DFT results

| Crystal | System | Theory | Remark | Result |
|---|---|---|---|---|
| clean W(110) surface | reaction Hf(NMe2)4 → Hf(NMe2)3* + NMe2* (Hf(NMe2)4 = tetrakis(dimethylamido)hafnium) at a full inhibitor layer of acetone (bound by acetone → C3H5O* + ½ H2; 4.7 per nm²), A = 1.48 nm², P = 10 Pa | transition-state theory on r²SCAN+rVV10 | not checked against measurements; a structure isn't fully relaxed; from a constrained structure, not a true saddle; the final products' energy is unknown; with estimated vibrations | base-10 logarithm of the per-site net rate in s⁻¹ at 150 °C, assuming no competing reactions -39.6; base-10 logarithm of the per-site net rate in s⁻¹ at 250 °C, assuming no competing reactions -33.4; base-10 logarithm of the per-site net rate in s⁻¹ at 350 °C, assuming no competing reactions -29.1 |
| clean Cu(111) surface | reaction 2 C3H4F3S* → (C3H4F3S)2 at a full inhibitor layer of CF3C2H4SH (bound by CF3C2H4SH → C3H4SF3* + ½ H2; 6.1 per nm²), 1.48 nm² supercell | optB88-vdW//r²SCAN+rVV10 | r2SCAN+rVV10 missed its lab check on layers' densities and losses | reaction energy including product desorption 1.83 eV |
| bare TiN(100) slab | reaction [C11H19O2]* + Mo(CO)6 → [C11H19O2]Mo(CO)5* + CO at a full inhibitor layer of 2,2,6,6-tetramethyl-3,5-heptanedione (enol) (bound by Hthd → C11H19O2* + ½ H2; 1.7 per nm²), less one molecule per cell,, A = 1.78 nm², P = 10 Pa | transition-state theory on optB88-vdW//r²SCAN+rVV10 | not checked against measurements; a lower path may exist; from a constrained structure, not a true saddle; its electronic state is in doubt; with estimated vibrations | Arrhenius activation energy of the reaction from the adsorbed state at 250 °C 3.93 eV; log k (base 10, k in s⁻¹) for the surface reaction from the adsorbed state at 250 °C -24.8; decadic logarithm of the reaction probability per incident molecule at 250 °C -29.7 |
| clean Rh(111) surface | reaction [C4H9S]* + MoCl5 → Cl* + [C4H9S]MoCl4 at a full inhibitor layer of butanethiol (bound by BuSH → C4H9S* + ½ H2; 7.0 per nm²), less one molecule per cell,, A = 0.99 nm², P = 10 Pa | transition-state theory on optB88-vdW//r²SCAN+rVV10 | not checked against measurements; a higher saddle may lie on the way; a lower path may exist; each molecule is taken to wait as the bound ion; from a constrained structure, not a true saddle; its electronic state is in doubt; r2SCAN+rVV10's magnetism here may be an artefact; the adsorbed precursor is ionized, so this holds only at about one per cell; the reference layer relaxed to a lower form; the true top may be higher; with estimated vibrations | base-10 logarithm of the per-site net rate in s⁻¹ at 250 °C, assuming no competing reactions -26.7; base-10 logarithm of the per-site net rate in s⁻¹ at 400 °C, assuming no competing reactions -21.0; base-10 logarithm of the per-site net rate in s⁻¹ at 550 °C, assuming no competing reactions -17.4 |
| Ru(0001) with a (2×2) overlayer of 0.25 ML O in hcp hollow sites | reaction Hf(NMe2)4 → Hf(NMe2)3* + NMe2* (Hf(NMe2)4 = tetrakis(dimethylamido)hafnium), 1.01 nm² supercell | RPBE//r²SCAN+rVV10 | r2SCAN+rVV10 missed its lab check on barriers; an approximate top, which may be no true saddle; crowded by its periodic images; the saddle may be that of another motion | ETS − EIS, with the adsorbed state as initial state (IS) 0.15 eV; transition-state level, with the zero of energy at the separated reactants 0.94 eV |
| a-HfO₂ (6.7 OH/nm²) | (cyclopentadienyl)trimethoxohafnium adsorbed on a full inhibitor layer of butanethiol (bound by BuSH + OH* → C4H9S* + H2O; 3.3 per nm²), less one molecule per cell,, 1.19 nm² supercell | ωB97M-V//r²SCAN+rVV10 | not checked against measurements; one patch of a glass that a learned potential made | molecular E_ads, negative for exothermic adsorption -1.74 eV |
| dried amorphous SiO2, with strained, exposed Si and 1.4 free OH per nm² | bis(ethylcyclopentadienyl)ruthenium adsorbed on a full inhibitor layer of (dimethylamino)trimethylsilane (bound by SiMe3(NMe2) → SiC3H9* + C2H6N*; 0.7 per nm²), 1.45 nm² cell | HSE06-D3(BJ)//r²SCAN+rVV10 | not checked against measurements; one patch of a glass that a learned potential made; the slab has a lower form | molecular E_ads, negative for exothermic adsorption -1.16 eV |
| Co(0001), with a full layer of H in fcc hollows | reaction MoO2Cl2 → MoOCl2* + O*, 0.84 nm² cell, gas at 10 Pa | transition-state theory on rev-vdW-DF2//r²SCAN+rVV10 | this method missed its lab check on sticking probabilities; another reaction may be faster; from a constrained structure, not a true saddle; with estimated vibrations | log k (base 10, k in s⁻¹) for the surface reaction from the adsorbed state at 250 °C -12.5 |
| bare cubic-phase TaN(100) with a distortion | reaction MoO2Cl2 → MoOCl2* + O* at a full inhibitor layer of aniline (bound by aniline → C6H6N* + ½ H2; 3.9 per nm²), 1.54 nm² supercell | r²SCAN+rVV10 | not checked against measurements; from a constrained structure, not a true saddle; its electronic state is in doubt; other bonds change too; the adsorbed precursor is ionized, so this holds only at about one per cell; the ideal slab's distortion is peculiar to this cell | ETS − EIS, with the adsorbed state as initial state (IS) 0.35 eV |
| clean Mo(110) surface | reaction MoO2Cl2 → MoO2Cl* + Cl* at a full inhibitor layer of phenylphosphonic acid (bound by PhPO3H2 → PC6H6O3* + ½ H2; 2.0 per nm²), less one molecule per cell,, A = 1.54 nm², P = 10 Pa | transition-state theory on rev-vdW-DF2//r²SCAN+rVV10 | not checked against measurements; an upper limit; with estimated vibrations | decadic logarithm of the reaction probability per incident molecule at 400 °C 0.0 |
| bare TiSi₂(001) in the C54 phase | tetrakis(dimethylamido)hafnium adsorbed on a full inhibitor layer of ethanol (bound by EtOH → C2H5O* + H*; 5.1 per nm²), less one molecule per cell,, 1.57 nm² supercell | r²SCAN+rVV10 | the slab has a lower form | closest-contact distance r_min from adsorbate H to inhibitor H 2.00 Å; height of the precursor's Hf relative to the undisturbed layer's topmost non-H atom 2.4 Å; net Bader charge of the adsorbed molecule 0.00 e |
| wurtzite CoO(0001) with 5.7 bridging OH per nm² (a model of cobalt's native oxide) versus amorphous SiO₂ with 4.1 OH per nm² | initial uptake of bis(acetylacetonato)dicarbonylruthenium with no inhibitor, precursor supplied at 10 Pa | transition-state theory on optB88-vdW//r²SCAN+rVV10 (no better than guessing on published processes) | r2SCAN+rVV10 missed its lab check on sticking probabilities; first steps on ideal surfaces, not a film's selectivity; one patch of a glass that a learned potential made; the limits are for a further step that takes 1 s or no time; the slab has a lower form; this approach missed its lab check on selectivity; this method nearly closes the oxide's gap; uptake on SiO2 is rough; uptake on oxidised Co may be too low | lower bound on log10 of the oxidized Co:SiO₂ uptake-rate ratio at 150 °C -4.8; lower bound on log10 of the oxidized Co:SiO₂ uptake-rate ratio at 250 °C 2.7; lower bound on log10 of the oxidized Co:SiO₂ uptake-rate ratio at 350 °C -0.4; upper bound of the log10 uptake-rate ratio of oxidised Co to SiO₂ at 150 °C 2.8; upper bound of the log10 uptake-rate ratio of oxidised Co to SiO₂ at 250 °C 4.7; upper bound of the log10 uptake-rate ratio of oxidised Co to SiO₂ at 350 °C 3.4 |